bare Ge(100), with buckled dimers (p(2×2)), Ru atom (bonded to 7 C, and to 3 Ge of the surface) of intact adsorbed Ru(EtCp)2, coverage 0.78 per nm² by HSE06 ΔSCF on r2SCAN+rVV10 geometries (remark: its lab check passed, but had no case like this; partly dissociated, with a bond stretched by over 18%; its calibration, in a metal, may not carry over; less sure for a transition metal in a compound) -> Ru 3d5/2 BE (vs. E_vac of the adsorbate-free surface, one-point calibration to experiment) 285.16 eV
adsorbate-free W(110), Ru atom (bonded to 5 C, and to 2 W of the surface) of intact adsorbed tricarbonyl(1,3-cyclohexadiene)ruthenium, coverage 0.88 per nm² by RPBE ΔSCF on r2SCAN+rVV10 geometries (remark: its lab check passed, but had no case like this; partly dissociated, with a bond stretched by over 18%; its calibration, in a metal, may not carry over; less sure for a transition metal in a compound) -> binding energy of the Ru 3d5/2 photoemission line (zero at the Fermi level, calibrated using one measured line) 280.19 eV
Ru(0001), with a quarter layer of O in hcp hollows (2×2), surface Ru atom (bonded to 9 Ru, and to 2 C of the adsorbate; 1.2 Å below the adsorbate-free surface's top heavy atom) beside intact adsorbed CpH, coverage 0.99 per nm² by r2SCAN ΔSCF on r2SCAN+rVV10 geometries (remark: its lab check passed, but had no case like this; a bond of the surface opens) -> binding energy of the Ru 3d5/2 photoemission line (zero at the Fermi level, calibrated using one measured line) 279.84 eV, Ru 3d5/2 CLS relative to the substrate component -0.15 eV, initial-state contribution to the substrate-referenced ruthenium 3d5/2 binding-energy shift -0.17 eV, final-state component of the Ru 3d5/2 CLS (referenced to the substrate line) 0.02 eV
α-cristobalite SiO2(101) surface with 4.9 single silanol groups per nm², Ru atom (in C7H9O3Ru; bonded to 3 C, and to 2 O of the surface) of the adsorbed product of the step O-Ru(EtCp)* + O3 → O-Ru(EtCpO3)* (earlier: Ru(EtCp)(dmpd) binds at O-H and loses dmpd as Hdmpd; dmpd = 2,4-dimethylpentadienyl), coverage 0.61 per nm² by r2SCAN ΔSCF on r2SCAN+rVV10 geometries (remark: its lab check passed, but had no case like this; its calibration, in a metal, may not carry over; the product may have lower forms; about the mean of a spin-split line; less sure for a transition metal in a compound) -> Ru 3d5/2 BE (vs. E_vac of the adsorbate-free surface, one-point calibration to experiment) 286.81 eV
TiN(111) with a complete NH monolayer at the would-be N positions, Ru atom (bonded to 4 O) of intact adsorbed RuO4, coverage 1.08 per nm² by r2SCAN ΔSCF on r2SCAN+rVV10 geometries (remark: its lab check passed, but had no case like this; an idealized termination; its calibration, in a metal, may not carry over; a bond of the surface opens; less sure for a transition metal in a compound) -> binding energy of the Ru 3d5/2 photoemission line (zero at the Fermi level, calibrated using one measured line) 282.82 eV
amorphous Al2O3 surface with OH at an areal density of 7.2 nm⁻², Ru atom (in a molecule with no bond to the surface; bonded to 10 C) of intact adsorbed (benzene)(1,3-cyclohexadiene)ruthenium, coverage 0.90 per nm² by HSE06 ΔSCF on r2SCAN+rVV10 geometries (remark: its lab check passed, but had no case like this; one small patch, and a learned potential made the glass; the surface is metastable, as it has a lower form; its calibration, in a metal, may not carry over; less sure for a transition metal in a compound) -> Ru 3d5/2 BE (vs. E_vac of the adsorbate-free surface, one-point calibration to experiment) 284.74 eV
bare Cu2O (111) substrate, Ru atom (bonded to 10 C) of intact adsorbed Ru(EtCp)2, coverage 0.81 per nm² by PBEsol ΔSCF on r2SCAN+rVV10 geometries (remark: its lab check passed, but had no case like this; another termination may be more stable; the surface is metastable, as it has a lower form; its calibration, in a metal, may not carry over; less sure, as electrons probably drifted into a level that the hole pulls down; less sure for a transition metal in a compound) -> Ru 3d5/2 BE (vs. E_vac of the adsorbate-free surface, one-point calibration to experiment) 285.47 eV